Calculated properties

Formula & Space group & Case & Functional & Remark & Result \\
\hline
4H-SiC & P63mc & Mg on Si's site next to Ti on Si's site, on the quasi-cubic site of Si and the quasi-cubic site of Si, net spin 2 μB at charge 0 and 1 μB at charge -1 & HISS & the spin is unsure; from an extrapolated curve; such barriers missed their lab check, and real ones can be far lower & classical activation energy for hole capture at charge -1, from the CC diagram 0.17 eV \\
Ge dangling bond back-bonded to three Ge atoms near the SiO$_{2}$/Ge(001) interface & - & 1.1 Å into the Ge from interface 2, total charge 0, reaction: Ge-H → bare Ge + H in a nearby bond & r2SCAN + harmonic transition-state theory & one path at one site in one model; only H's modes are counted; no tunnelling; not checked against measurements & forward kinetic isotope effect, k$_{H}$/k$_{D}$, at 125 °C 1.9; forward kinetic isotope effect, k$_{H}$/k$_{D}$, at 400 °C 1.6 \\
In-Ga-O in the amorphous phase (In:Ga at. ratio 1:5) & - & O atom (bonded to 1 In and 2 Ga; 2.89 Å from the defect) at an O vacancy holding one H (charge -1; as H on metal; the missing O was bonded to 3 Ga; nearest metals Ga at 1.8 Å, Ga at 1.8 Å, Ga at 2.0 Å, Ga at 3.3 Å and Ga at 3.6 Å) & DFT-r2SCAN & not checked against measurements; a learned potential made the glass; metals trap two of the electrons, and in HSE06 such forms are almost never as stable as charge +1; without the cell's charged background, about 0.2 eV higher per unit of positive charge; with the core hole its sign may differ & O 1s binding energy shift in the initial-state approximation, relative to the O mean in the pristine film -0.18 eV; initial-state O 1s core-level shift (CLS) from the same atom's binding energy in the pristine structure -0.19 eV \\
amorphous Ru54Al36O10 & - & melt-quenched, atoms at rest & PBEsol + Kubo-Greenwood & the same calculation in r2SCAN missed its lab check on glasses; its elements have begun to separate, so it may depend on the cell's size; a learned potential made the glass & residual dc resistivity 198 μΩ-cm \\
wurtzite AlN & P63mc & Li on Al's site next to Y on Al's site, in its lowest form at each charge & DFT-HSE06 & not checked against measurements & formation enthalpy change ΔH$_{f}$ of the defect (q = -2, E$_{F}$ = E$_{VBM}$) at -1.5% hydrostatic volumetric strain 309 meV; formation enthalpy change ΔH$_{f}$ of the defect (q = -2, E$_{F}$ = E$_{VBM}$) at +1.5% hydrostatic volumetric strain -314 meV; change in defect formation energy at -2% biaxial strain in the (001) plane for charge state -2, with the Fermi level at the VBM 1232 meV; change in defect formation energy at +2% biaxial strain in the (001) plane for charge state -2, with the Fermi level at the VBM -1322 meV; change in defect formation energy at -1% strain under uniaxial stress along [100] for charge state -2, most favorable orientation, Fermi level at the VBM 224 meV; change in defect formation energy at +1% strain under uniaxial stress along [100] for charge state -2, most favorable orientation, Fermi level at the VBM -249 meV \\
5-layer stack of InSe in AbbA CaaC BccB CaaC AbbA stacking & - & site letters run upward through the stack, cations lowercase and anions uppercase & optB86b-vdW & not checked against measurements & in-plane lattice constant held at the single-layer value 4.022 Å; out-of-plane potential difference (top minus bottom, in vacuum) 0.0 mV; out-of-plane 2D polarisation (positive upwards) 0.000 pC/m \\
amorphous In-Zn oxide (In:Zn = 2:1) & - & In atom (neighbours O at 2.06, 2.11, 2.19 and 2.33 Å; nearest metal In at 3.26 Å; 1.96 Å from the defect) with the most spin in its sphere at an O vacancy with one H 3.3 Å away (charge 0; as H on metal; the missing O was bonded to 1 In and 2 Zn; the metals nearest to the vacant site are In at 2.0 Å, In at 2.0 Å, In at 2.6 Å, In at 2.7 Å and In at 3.8 Å) & HSE06 on r2SCAN geometries & not checked against measurements; a learned potential made the glass; it may ionize in a larger cell; this method's Ga and In couplings were 30 to 70% too small in two measured radicals; the isotropic part lacks core polarization; this form is never the stable one in HSE06 & isotropic ¹¹⁵In HFCC 1897 MHz; ¹¹⁵In A-tensor principal value (smallest by absolute value) 1830 MHz; principal ¹¹⁵In hyperfine coupling constant of intermediate magnitude 1833 MHz; principal ¹¹⁵In hyperfine coupling constant of greatest magnitude 2029 MHz \\
wurtzite-structure AlN containing 12.5 at.% strontium and 12.5 at.% hafnium relative to total cations & - & fully relaxed, single Al$_{36}$Sr$_{6}$Hf$_{6}$N$_{48}$ SQS, single domain & DFT (LDA) & the same calculation in r2SCAN+rVV10 missed its lab check & piezoelectric coefficient d$_{33}$ 9.9 pm/V; piezoelectric coefficient d$_{31}$ -4.3 pm/V; piezoelectric coefficient d$_{15}$ -4.8 pm/V; effective piezoelectric coefficient d33,f of a clamped film along c 6.02 pm/V \\
In-Zn-O in the amorphous phase (In:Zn at. ratio 5:1) & - & In atom (bonded to 5 O; 2.86 Å from the defect) at interstitial H (charge -1; as H on metal; nearest metals In at 1.9 Å, In at 2.0 Å, In at 2.9 Å, Zn at 3.1 Å and Zn at 3.4 Å) & DFT-r2SCAN & not checked against measurements; a learned potential made the glass; usually not the lowest form at this charge; without the cell's charged background, about 0.2 eV higher per unit of positive charge; with the core hole its sign may differ & In 1s binding energy shift in the initial-state approximation, relative to the In mean in the pristine film 0.50 eV; initial-state In 1s core-level shift (CLS) from the same atom's binding energy in the pristine structure -0.05 eV \\
one-layer CuAlP$_{2}$Se$_{6}$ sheet adopting the CuInP$_{2}$S$_{6}$ structure & - & coherent reversal path at constant lattice & r2SCAN+rVV10 & not checked against measurements & ΔE$_{sw}$ 55.90 meV per 10-atom cell \\
reactant complex of the gas-phase protolysis MoCp2Cl2 + HCl → MoCpCl3 + CpH & - & singlet state & PBE0-D3(BJ)//ωB97X-D3(BJ) & not checked against measurements & relative enthalpy at 298 K (vs. separated reactants) -45.3 kJ/mol \\
amorphous In-Ga oxide (In:Ga = 2:1) & - & In atom (bonded to 5 O and 1 H; to 6 O without the defect; 2.19 Å from the defect) at interstitial H (charge -1; as H on metal; nearest metals Ga at 1.7 Å, In at 2.2 Å, In at 2.8 Å, Ga at 2.9 Å and Ga at 3.1 Å) & HSE06 on r2SCAN geometries & such values missed their lab check, which had only other elements; a learned potential made the glass; the structure isn't a minimum in HSE06; usually not the lowest form at this charge & C_Q (e²qQ/h) of ¹¹⁵In -336 MHz \\
hexagonal La$_{2}$O$_{3}$ & No. 164 & Si$_{\mathrm{La}}$–Sr$_{\mathrm{La}}$ pair, most stable configuration of each charge state & DFT-HSE06 & not checked against measurements & lowest principal elastic dipole moment at charge 0 (positive sign: defect expands the lattice) -10.0 eV; second-largest principal component of the elastic dipole tensor for charge state 0 (positive if the defect expands the lattice) -8.6 eV; highest principal component of the elastic dipole tensor, P$_{max}$ (charge state 0, positive for expansion of the host) 4.0 eV \\
the aqueous cleavage of the In-O bond of [In(OH)3-OSi(OH)3]⁻ (a cluster model of a silicate of In) by H3PO4 & - & 3 further explicit waters, etchant at 1 mol/L, a path on which the metal first binds the new group & ωB97M-V/C-PCM//B3LYP-D4 & this method missed its lab check; includes the metal's uptake of water; the metal may hold too few waters; forms with a further bridge, which can be much lower, were left out & ΔG$_{RC}$ relative to isolated reactants (T = 25 °C) -60.9 kJ/mol; Gibbs energy of the first transition state relative to the separated reactants (In-O forms and In-O breaks, 25 °C) -56.8 kJ/mol; free energy of intermediate 2, with the bond unbroken and a new non-aqua ligand on the metal centre, relative to the isolated reactants at 25 °C -73.7 kJ/mol; Gibbs free energy change from the separated reactants to the product complex at 25 °C -67.8 kJ/mol \\
monoclinic Ga$_{2}$O$_{3}$ & - & Ca$_{\mathrm{Ga}}$–Si$_{\mathrm{Ga}}$ pair, 0 charge state, on two gallium sites, the first with 6 oxygen neighbors at 1.94–2.07 Å, the second with 4 at 1.84–1.87 Å & DFT-r2SCAN & such values missed their lab check, which had only other elements & Ga 2p E$_{B}$(defective) − E$_{B}$(pristine) in the initial-state picture for an atom 2.7 Å from the defect centre 0.21 eV; Ga 2p E$_{B}$(defective) − E$_{B}$(pristine) in the initial-state picture for an atom 2.8 Å from the defect centre -0.02 eV; Ga 2p E$_{B}$(defective) − E$_{B}$(pristine) in the initial-state picture for an atom 3.6 Å from the defect centre 0.34 eV; Ga 2p E$_{B}$(defective) − E$_{B}$(pristine) in the initial-state picture for an atom 4.0 Å from the defect centre 0.29 eV; Ga 2p E$_{B}$(defective) − E$_{B}$(pristine) in the initial-state picture for an atom 4.2 Å from the defect centre -0.25 eV \\
the sublimation 2 Zn(C4H7)2(s) → Zn2C16H28(g) (C4H7 has SMILES [CH-]=C(C)C) & - & chain structure, space group P21, 16 formula units per primitive cell & rev-vdW-DF2 & this method missed its lab check on differences between like compounds; this functional's sublimation energies depend on the pseudopotentials & sublimation energy at 0 K without ZPE 142.6 kJ/mol; estimated sublimation enthalpy ΔH$_{sub}$ at 298 K (static ΔE$_{sub}$ − 2RT) 137.6 kJ/mol \\
alpha-cristobalite SiO$_{2}$ (101) surface carrying 4.9 × 10¹⁴ single silanols/cm² & - & band of the O-H stretch of hydrogen-bonded OH bonded to Si (one mode per cell) at the reacting site before the step B-O-H* + Hf(NMe2)4 → B-O-Hf(NMe2)3* + HNMe2 (earlier: BCl3 binds at O-H and loses Cl as HCl, then H2O replaces the grafted group's Cl with OH, releasing HCl (twice)), cell covering 1.6 square nanometres & rev-vdW-DF2 & such values missed their lab check in r2SCAN+rVV10 & harmonic vibrational wavenumber ν̃ 3467 1/cm \\
transition state for the gas-phase protolysis reaction Ta(CH$_{3}$)$_{2}$Cl$_{2}$F + HF → Ta(CH$_{3}$)Cl$_{2}$F$_{2}$ + CH$_{4}$ & - & singlet reaction channel & ωB97X-D3(BJ) & - & breaking Ta–C bond length 2.32 Å; Mayer bond index of the breaking Ta···C bond 0.75; breaking H–F bond length 1.08 Å; Mayer bond index of the breaking H···F bond 0.57; Ta-F distance (forming bond) 2.26 Å; Mayer bond order (MBO) of the Ta–F bond being formed 0.36 \\
B3 AlAs & - & Si$_{\mathrm{Al}}$–V$_{\mathrm{As}}$ pair, charge 0, atom: Al with 3 As at 2.47 to 2.52 Å, 2.1 Å from the defect & PBEsol ΔSCF on r2SCAN geometries & such values missed their lab check, which had only other elements; one k-point can split like atoms by about 0.3 eV & Al 2p binding energy shift with respect to the pristine bulk 0.09 eV \\
Si(100)(2×1) with 0.5 ML OH and 0.5 ML H paired on each dimer, with OH confined to one side of the row & - & C atom (in C4H12NSi; bonded to 2 H, N and C; one of 2 alike) of the adsorbed product of the step O-H* + SiH2(NEt2)2 → O-SiH2(NEt2)* + HNEt2, adsorbate coverage of 0.85 per nm² & r2SCAN+rVV10 & the surface is metastable, as it has a lower form; the product may have lower forms & smallest bond length d(C–H) 1.09 Å; maximum C–H bond length 1.10 Å; r(C-N) 1.48 Å; carbon–carbon bond length 1.52 Å; height above the topmost non-hydrogen atom of the adsorbate-free surface 2.2 Å \\
bare (10$\bar{1}$0) facet of GaN & - & band of the Ga-N stretch of N bonded to two C and Ga (mixed with the antisymmetric Ga-N stretch of N bonded to three Ga and Si; one mode per cell) at the reacting site after the step SiMe3(NMe2) → SiMe3* + NMe2*, cell covering 1.0 square nanometres & DFT-PBEsol & not checked against measurements; the product may have lower forms & infrared intensity I$_{⊥}$ (per cell, field perpendicular to the surface plane) 1.7 km/mol \\
amorphous InGaZnO4 of low density (4.75 g/cm³) & - & Ga atom (neighbours O at 1.86, 1.89 and 1.90 Å; H at 1.57 Å; nearest metal In at 3.00 Å; 1.57 Å from the defect) at an O vacancy holding one H (charge -1; as H on metal; the missing O was bonded to 2 In, 1 Ga and 1 Zn; nearest metals In at 1.7 Å, Ga at 2.0 Å, In at 2.4 Å, Zn at 2.7 Å and Zn at 3.4 Å) & HSE06 on r2SCAN geometries & such values missed their lab check; a learned potential made the glass; it may ionize in a larger cell; metals trap two of the electrons, and in HSE06 such forms are almost never as stable as charge +1 & ⁷¹Ga quadrupolar coupling constant C_Q -16.4 MHz; electric field gradient asymmetry parameter 0.58 \\
corundum (Al$_{2}$O$_{3}$) & - & C$_{\mathrm{Al}}$–V$_{\mathrm{O}}$ pair, μ$_{tot}$(q = +1) = 0 μB, μ$_{tot}$(q = 0) = 1 μB, q = +1 in a metastable atomic configuration & DFT-r2SCAN & it has rearranged away from the named sites; one charge is never the lowest (negative U); such barriers missed their lab check, and real ones can be far lower & classical thermal barrier for electron capture from the 1D configuration-coordinate model, starting charge state +1 0.90 eV; Marcus barrier for conduction-band electron capture by the +1 charge state 0.88 eV; classical activation energy for hole capture at charge 0, from the CC diagram 0.40 eV; Marcus activation energy for hole capture by the defect in charge state 0 0.27 eV \\
gas-phase reaction V(SiMe3)Cl3 → VCl3 + SiMe3 & - & - & a collision-limit estimate on ωB97M(2)//PBE0-D3(BJ) & not checked against measurements & upper-bound log10 k(p→∞) at 200 °C, with k in s⁻¹ -0.9; upper-bound log10 k(p→∞) at 300 °C, with k in s⁻¹ 2.6; upper-bound log10 k(p→∞) at 400 °C, with k in s⁻¹ 5.1 \\